DFT results

At the r²SCAN+rVV10 level, the reaction Al-O + HBr → Al-Br + H-O of one molecule with one Al-O bond in Al<sub>3</sub>O<sub>3</sub>N (amorphous) (at one 1.76 Å bond picked as typical, with the attacked Al bonded to 2 O and 2 N, and the leaving O to 3 Al at angles of 93° and 137° to the bond, with the molecule beside it, before it reacts) (remark: a learned potential made the glass; other bonds change too) shows a distance between the attacked Al and the leaving O of 1.78 Å, a distance of the molecule's bromine atom from the attacked aluminum atom of 2.77 Å, a distance between the attacking molecule's bromine and the transferring hydrogen of 1.45 Å and a leaving O–transferred H separation of 2.24 Å.
At the r²SCAN+rVV10 level, the reaction Al-O + CH3OH → Al-OCH3 + H-O of one molecule with one Al-O bond in LaAlO<sub>3</sub> (amorphous) (at one 1.78 Å bond picked for a low transition state and for a low product, with the attacked Al bonded to 4 O, and the leaving O to 3 Al and 1 La at angles of 91°, 92° and 175° to the bond, in the product) (remark: a learned potential made the glass; other bonds change too; the attacked bond doesn't fully break) shows a distance between the attacked Al and the leaving O of 1.94 Å, a distance of the molecule's oxygen atom from the attacked aluminum atom of 1.88 Å, a distance between the attacking molecule's oxygen and the transferring hydrogen of 2.33 Å and a leaving O–transferred H separation of 1.00 Å.